Calculated properties

Q: What does DFT-PBEsol give for Mn₂Co₃Tl intermetallic (space group Cmmm) (on the lattice of Mn2Co3Al) (remark: without LO-TO splitting)?
A: The highest Γ-point phonon frequency is 378 cm^-1.

Q: What does DFT-PBEsol give for copper indium gallium sulfide (Cu₂InGaS₄) (space group I-4) (-0.75% uniaxial strain along [110]) (remark: without LO-TO splitting)?
A: The highest Γ-point phonon frequency is 341 cm^-1.